Calculated properties

Compound  Symmetry  Method  Field gradient Vzz (Mn) [×10²¹ V/m²]  Field gradient's asymmetry (Mn)  Quadrupole coupling size (Mn) [MHz]  Highest NQR line (Mn) [MHz]  Field gradient Vzz (Sb) [×10²¹ V/m²]  Field gradient's asymmetry (Sb)
Mn2 Pt9 Sb1  P4/mmm, no. 123  r²SCAN  -0.12  0.00  0.945  0.283  5.12  0.00